{"compound": "Ca2O2S2Sn", "space_group": "C2/m", "system": "absolute temperature 300 K", "method": "r²SCAN", "median free path (heat carriers) [nm]": 16, "median speed (heat carriers) [km/s]": 2.7, "median lifetime (heat carriers) [ps]": 5.3}
{"compound": "F3Ge3O4P", "space_group": "P1", "method": "r²SCAN", "energy above hull [meV/atom]": 16, "cohesive energy [eV/atom]": 4.64, "density [g/cm³]": 3.41}
{"compound": "F3H2Li", "space_group": "Pnma", "method": "r2SCAN+rVV10", "mean phonon frequency (Li) [cm-1]": 353, "mean phonon frequency (H) [cm-1]": 1502, "mean phonon frequency (F) [cm-1]": 279}
{"compound": "Ba3AsN", "space_group": "P63/mmc", "system": "electrons", "method": "HSE06 + SOC", "Seebeck coefficient at 300 K (doping 1e+18 per cm³) [μV/K]": -443, "Seebeck coefficient at 300 K (doping 1e+19 per cm³) [μV/K]": -253, "Seebeck coefficient at 300 K (doping 1e+20 per cm³) [μV/K]": -100, "Seebeck coefficient at 300 K (doping 1e+21 per cm³) [μV/K]": -41}
{"compound": "lanthanum copper selenide (LaCuSe2)", "space_group": "P21/c", "method": "r²SCAN", "rms displacement at 298 K (La, a) [Å]": 0.095, "rms displacement at 298 K (La, b) [Å]": 0.083, "rms displacement at 298 K (La, c) [Å]": 0.092, "rms displacement at 298 K (Cu, a) [Å]": 0.119, "rms displacement at 298 K (Cu, b) [Å]": 0.142, "rms displacement at 298 K (Cu, c) [Å]": 0.131}
{"compound": "barium strontium cobalt oxide (BaSr3Co4O12)", "space_group": "P1", "method": "r2SCAN+U and PBEsol+U", "electronic permittivity": 6.21, "ionic permittivity": 11.4, "refractive index": 2.49, "birefringence": 0.777, "reflectance below the gap": 0.183, "electronic polarisability [Å³ per formula unit]": 38.0}
{"compound": "MnCoGe", "space_group": "P3m1", "method": "r²SCAN", "mean on site force constant (Mn) [N/m]": 119, "mean on site force constant (Co) [N/m]": 136, "mean on site force constant (Ge) [N/m]": 164}
{"compound": "pyrite-type palladium difluoride", "system": "absolute temperature 300 K", "method": "r²SCAN", "lattice thermal conductivity [W/(m K)]": 11, "isotopically pure lattice thermal conductivity [W/(m K)]": 11, "lattice thermal conductivity in 100 nm grains [W/(m K)]": 7.4, "lattice thermal diffusivity [mm²/s]": 3.7, "isochoric heat capacity [MJ/(m³ K)]": 2.88, "heat capacity weighted anharmonic linewidth percent of frequency": 1.2}